First-principles data

substitution step from [VO$_{2}$(OH)$_{2}$]⁻ to [VO$_{2}$(C$_{2}$H$_{4}$NO$_{2}$)(OH)]⁻ in water (C$_{2}$H$_{5}$NO$_{2}$ consumed, H$_{2}$O released), ligand, in any protonation state: glycinate / ωB97M-V/SMD//B3LYP-D4 with 12 explicit outer waters plus a DLPNO-CCSD(T) correction found without them (remark: not checked against measurements, and ωB97M-V/SMD's mean absolute error on binding constants is 1.8 log units; a large T1 diagnostic) / log K value for the reaction at 25 °C -0.3